Simulation summary

With PBEsol+D3(BJ), we obtain for CaMgZn4As4 [P2/m] (remark: without LO-TO splitting) a maximum zone-center phonon frequency (no LO-TO splitting) of 257 1/cm.